anatase TiO₂ supercell of 8 formula units with 4 Ti replaced by In and 2 O vacancies, lowest-energy configuration in the search, zero-stress geometry, symmetry C2/m by PBEsol (remark: not checked against measurements; the anatase cell is partly reconstructed) => lowest optical phonon frequency ω(Γ) for the 22-atom cell with no LO-TO correction 56 cm⁻¹, max. optical phonon freq. at Γ (22-atom cell, no NAC) 933 cm⁻¹
bare Mo(110) surface, reaction MoCl5 → MoCl4* + Cl* at a full inhibitor layer of N,N-dimethylaniline (bound by PhNMe2 → C8H10N* + ½ H2; 2.0 per nm²), less one molecule per cell,, surface cell area 1.54 nm², p = 10 Pa by transition-state theory on optB88-vdW//r²SCAN+rVV10 (remark: not checked against measurements; an upper limit; other bonds change too; with estimated vibrations) => log10(net TOF / s⁻¹) at 250 °C, without competing reactions 4.1, log10(net TOF / s⁻¹) at 400 °C, without competing reactions 4.1, log10(net TOF / s⁻¹) at 550 °C, without competing reactions 4.0